Simulation summary

SnTh₂ON (I4̄m2) | LDA | mass per unit volume 9.83 g cm⁻³ | DOS at the Fermi level 0.20 per eV per atom
Hf2BiP (P63/mmc) | GGA-PBEsol | ratio of the largest to the smallest principal resistivity 1.01 | ρel-ph (T = 300 K, lowest-resistivity direction) 27.92 μΩ·cm | ρ(300 K) for 8 nm × 8 nm wire 75.1 μΩ·cm
SnAgP₂Se₆ (C2) | r²SCAN+rVV10 | mass per unit volume 5.00 g cm⁻³ | decomposition energy (negative if stable) 17 meV atom⁻¹ | cohesive energy 3.20 eV atom⁻¹ | DOS at the Fermi level 0.38 per eV per atom
lithium barium bromide (LiBaBr₃) (Cmcm) | a symmetry test for piezoelectricity | maximum shear-mode piezoelectric charge coefficient 0.0 pC/N
GaCsSbBr₇ (Cm) | r²SCAN | total magnetic moment per atom 0.00 μB per atom
sodium strontium nickel germanide (NaSrNiGe) (Cmcm) | r²SCAN | total magnetic moment per atom 0.00 μB per atom
Zr2S (P63/mmc) | r²SCAN+rVV10 | total magnetic moment per atom 0.00 μB per atom
Ce₂LiHO₃ (Immm) | r²SCAN (remark: the magnetic order is undecided) | total magnetic moment per atom 0.00 μB per atom
HfSiS (P4/nmm) | r²SCAN | electrical resistivity due to phonon scattering at 300 K in the direction of highest conductivity, calculated with r²SCAN 12.13 μΩ·cm | r2SCAN electrical resistivity anisotropy ratio (max/min) 6.68 | phonon contribution to the resistivity at 77 K (Ziman formula, r2SCAN meta-GGA) 1.62 μΩ·cm | r2SCAN relative temperature coefficient of the electron-phonon resistivity, d(ln ρ)/dT, at 300 K 0.411 % per K | Drude relaxation time at 300 K (r2SCAN) 37.3 fs | ħω_p (r²SCAN) 2.78 eV
lead palladium fluoride (PbPdF₈) (P1̄) | r²SCAN+rVV10 | ΔEf -1.73 eV atom⁻¹
Sc-Ru-Pt compound Sc₂RuPt (Fm3̄m) | r²SCAN | atomic volume 16.8 Å³ per atom
TlNbO3 (Pm-3m) | r²SCAN | largest principal effective mass of holes 0.51 m₀ | vertical energy spacing from the valence band edge to the next band below 2.44 eV | smallest vertical gap to the next band up among states near the conduction band edge 0.00 eV | minimum splitting between the top two valence bands near the VBM 2.34 eV | energy separation between the CBM and the opposite-spin conduction band edge 0.00 eV | depth of the highest opposite-spin valence state below the valence band maximum 0.00 eV